monoclinic Al32O47 (space group C2) by HSE -> computed bandgap energy 4.84 eV